triclinic Ag2 Bi1 K3 Na1 Sb1 (space group P1, No. 1) was studied in MS-B86bl (remark: doubtful: it includes the strain energy of another functional's geometry), where its energy relative to the Pm order with 48% unlike pairs equals 0.737 meV/atom.